We ran LAK on r²SCAN geometries on 3C-SiC (F-43m) with P on 0.926% of the C sites (4.5×10²⁰ cm⁻³) (periodic array of neutral dopants, at the undoped r2SCAN lattice, no spin-orbit coupling) (remark: the same calculation in HSE06 missed its lab check) and found that its Fermi energy referenced to the VBM is 2.364 eV, its electron Drude effective mass is 0.336 m0 and its intraband plasma frequency is 1.36 eV.

When InAs (F-43m) with S on 3.12% of the As sites (5.6×10²⁰ cm⁻³) (periodic array of neutral dopants, at the undoped r2SCAN+rVV10 lattice, no spin-orbit coupling) is calculated with r2SCAN meta-GGA (remark: the same calculation in HSE06 missed its lab check; the sampled k-points may miss some valleys), the Fermi energy referenced to the VBM is 1.431 eV, the absorption-edge blueshift is 1.416 eV, the electron Drude effective mass is 0.243 m0 and the intraband plasma frequency is 1.78 eV.

We ran TASK on r²SCAN geometries on heavily doped InGaZnO4 (R3m) in which 1.4×10²¹ silicon atoms per cm³ replace 11.1% of the indium atoms (non-SOC calculation, crystal with distinct Ga and Zn layers, ordered array of charge-neutral dopants, undoped lattice constants from r2SCAN) (remark: the same calculation in HSE06 missed its lab check) and found that its Fermi energy referenced to the VBM is 3.741 eV, its absorption-edge blueshift is 1.085 eV, its electron Drude effective mass is 0.484 m0 and its intraband plasma frequency is 1.97 eV.

We ran LAK on r²SCAN geometries on SiGe (F-43m) at a substitutional Bi doping level of 7.3×10²⁰ cm⁻³ (Si-site dopant fraction x = 3.12%) (ordered alloy phase, periodic dopants in the neutral charge state, undoped r2SCAN lattice vectors, spin-orbit effects omitted) (remark: the same calculation in HSE06 missed its lab check; the band is ill-defined at some k-points; the Fermi level is uncertain) and found that its Fermi energy referenced to the VBM is 1.252 eV.

We ran r2SCAN meta-GGA on ZnO (P63mc) with Hf on 6.25% of the Zn sites (2.6×10²¹ cm⁻³) (periodic array of neutral dopants, at the undoped r2SCAN lattice, no spin-orbit coupling) (remark: the same calculation in HSE06 missed its lab check) and found that its Fermi energy referenced to the VBM is 3.357 eV, its absorption-edge blueshift is 2.470 eV, its electron Drude effective mass is 0.722 m0 and its intraband plasma frequency is 3.18 eV.

We ran TASK on r²SCAN geometries on Nb-doped β-Ga2O3 (C2/m, 8.33% of Ga sites substituted, 3.2×10²¹ cm⁻³) (periodic neutral impurity centers of C_1h symmetry, 6 O in the first coordination shell, pristine r2SCAN lattice vectors, non-SOC calculation) (remark: the same calculation in HSE06 missed its lab check; dopant states pin the Fermi level, so the carrier count is an estimate) and found that its Fermi energy referenced to the VBM is 4.606 eV and its absorption-edge blueshift is 0.550 eV.

When GaAs:Sn (F-43m, [Sn] = 1.4×10²¹ cm⁻³, 6.25% of the Ga sublattice) (non-SOC calculation, ordered array of neutral impurities, host at its undoped r2SCAN lattice constants) is calculated with LAK on r²SCAN geometries (remark: the same calculation in HSE06 missed its lab check; the Fermi level is uncertain; the sampled k-points may miss some valleys), the Fermi energy referenced to the VBM is 2.002 eV and the absorption-edge blueshift is 0.655 eV.

We ran LAK on r²SCAN geometries on the P-4m2 phase of Si3Ge with antimony substituted for 6.25% of its germanium atoms (7.5×10²⁰ dopants per cm³) (ordered alloy phase, periodic dopants in the neutral charge state, undoped r2SCAN lattice vectors, spin-orbit effects omitted) (remark: the same calculation in HSE06 missed its lab check; the sampled k-points may miss some valleys) and found that its Fermi energy referenced to the VBM is 1.279 eV, its electron Drude effective mass is 0.456 m0 and its intraband plasma frequency is 1.51 eV.

When cubic SiC (3C, F-43m) with 6.25% of the carbon atoms replaced by arsenic (3.0×10²¹ cm⁻³) (non-SOC calculation, ordered array of neutral impurities, host at its undoped r2SCAN lattice constants) is calculated with HSE06 on r²SCAN geometries (remark: this method missed its lab check; the Fermi level is uncertain), the Fermi energy referenced to the VBM is 2.640 eV.

We ran LAK on r²SCAN geometries on Si-doped β-Ga2O3 (C2/m, 4.17% of Ga sites substituted, 1.6×10²¹ cm⁻³) (periodic neutral impurity centers of C_1h symmetry, 4 O in the first coordination shell, pristine r2SCAN lattice vectors, non-SOC calculation) (remark: the same calculation in HSE06 missed its lab check) and found that its Fermi energy referenced to the VBM is 4.552 eV, its absorption-edge blueshift is 1.320 eV, its electron Drude effective mass is 0.488 m0 and its intraband plasma frequency is 2.12 eV.

When Ga-substituted ZnO (P63mc, Zn-site dopant fraction 1.39%, dopant density 5.9×10²⁰ cm⁻³) (non-SOC calculation, ordered array of neutral impurities, host at its undoped r2SCAN lattice constants) is calculated with r2SCAN meta-GGA (remark: the same calculation in HSE06 missed its lab check), the Fermi energy referenced to the VBM is 2.074 eV, the absorption-edge blueshift is 0.929 eV, the electron Drude effective mass is 0.395 m0 and the intraband plasma frequency is 1.43 eV.

When the Ia-3 phase of In2O3 in which zirconium substitutes for 6.25% of the indium atoms (1.9×10²¹ dopants per cm³) (neutral dopants periodically arranged on sites of symmetry 2 with 6-fold oxygen coordination, undoped lattice constants from r2SCAN, SOC omitted) is calculated with TASK on r²SCAN geometries (remark: the same calculation in HSE06 missed its lab check; another form is close in energy, and other methods may prefer it), the Fermi energy referenced to the VBM is 4.311 eV, the absorption-edge blueshift is 1.676 eV, the electron Drude effective mass is 0.486 m0 and the intraband plasma frequency is 2.33 eV.

When 3C-SiC (space group F-43m) with 1.56% of the Si atoms replaced by Sb (7.6×10²⁰ cm⁻³) (non-SOC calculation, ordered array of neutral impurities, host at its undoped r2SCAN lattice constants) is calculated with TASK on r²SCAN geometries (remark: the same calculation in HSE06 missed its lab check), the Fermi energy referenced to the VBM is 2.406 eV, the electron Drude effective mass is 0.323 m0 and the intraband plasma frequency is 1.80 eV.

When 4H-SiC:N (P63mc, [N] = 1.3×10²¹ cm⁻³, 2.78% of C sites) (periodically repeated neutral dopants, h site coordinated by 4 Si, r2SCAN lattice constants of the pristine host, site symmetry 3m, no SOC) is calculated with r2SCAN meta-GGA (remark: the same calculation in HSE06 missed its lab check; another form is close in energy, and other methods may prefer it), the Fermi energy referenced to the VBM is 2.947 eV, the electron Drude effective mass is 0.463 m0 and the intraband plasma frequency is 2.00 eV.

When heavily doped InGaZnO4 (R3m) in which 1.4×10²¹ niobium atoms per cm³ replace 11.1% of the indium atoms (Ga/Zn layer-ordered crystal, periodic neutral dopants on C_s sites, pristine r2SCAN cell, no SOC) is calculated with r2SCAN meta-GGA (remark: the same calculation in HSE06 missed its lab check; another form is close in energy, and other methods may prefer it), the Fermi energy referenced to the VBM is 3.038 eV and the absorption-edge blueshift is 1.299 eV.

We ran TASK on r²SCAN geometries on heavily doped Ge (Fd-3m) with Sb substituting for 0.463% of the host atoms (2.0×10²⁰ cm⁻³) (regularly spaced neutral dopants, constrained to the pristine r2SCAN cell, no SO coupling, CBM assigned to the L point) (remark: the same calculation in HSE06 missed its lab check; the sampled k-points may miss some valleys) and found that its Fermi energy referenced to the VBM is 0.978 eV, its absorption-edge blueshift is 0.292 eV, its electron Drude effective mass is 0.140 m0 and its intraband plasma frequency is 1.41 eV.